Calculated properties

Formula	System	Method	Remark	Oxygen 1s ionisation energy referred to the adsorbate-free surface's vacuum level after calibration against a single measured line [eV]	XPS chemical shift of O 1s from the substrate component [eV]
(101)-oriented α-cristobalite SiO2 with a single-silanol surface concentration of 4.9 × 10¹⁴ cm⁻²	O atom (in C2H8GaHfO3; bonded to Ga and Hf; accepting an H bond from O) of the adsorbed product of the step Hf-O-H* + GaMe3 → Hf-O-GaMe2* + CH4 (earlier: HfCl4 binds at O-H and loses Cl as HCl, then H2O replaces the grafted group's Cl with OH, releasing HCl (three times)), 0.61 nm⁻² coverage	PBEsol ΔSCF on r2SCAN+rVV10 geometries	its lab check passed, but had no case like this; the product may have lower forms	535.91	-2.03